TaNbC2 (space group R-3m), Si substituting for C, 1 in 14 | r²SCAN | density of states within about 0.4 eV of the Fermi level 0.315 states/eV per atom
LaNi2Ge2 (space group I4/mmm) | PBEsol | formation energy -0.72 eV per atom
Al3PAs2 (space group I-4m2) | PBE | hole mass (harmonic mean over directions) 0.267 m_e | shear modulus (Hill average) 42.16 GPa | Young's modulus (Hill average) 105.9 GPa | elastic constant C11 136.8 GPa | elastic constant C12 27.62 GPa
ZrSiC2 (space group R3m), neutral zirconium on the silicon site (ZrSi), 28-atom cell, from the pure elements | PBEsol | formation energy -0.36 eV
ThCr2Si2-type LaCo2P2, (101) face, 3.5 Å film | MACE-MPA-0 (machine-learned potential) | surface energy 1.44 J/m²
silicon disulfide (SiS2), ultrathin sheet | PBE | ionization potential 6.61 eV
zinc-blende GaAs (space group F-43m), (110) surface, 6.1 Å film | PBE | calculated smallest direct gap 0.967 eV [experiment: bulk GaAs (ZnS type, F-43m): band gap = 1.35 eV (298 K)]
RuGe (space group Pm-3m), neutral Ru-on-Ge antisite, 32-atom cell | PBEsol (remark: doubtful) | net spin moment of the cell 0.296 μB | largest spin moment on one atom 0.275 μB